Simulation summary

r2SCAN predicts that SrRhSi2 (Cmcm) has a C44 of 33.3 GPa, a C55 of 62.1 GPa and a C66 of 0.6 GPa.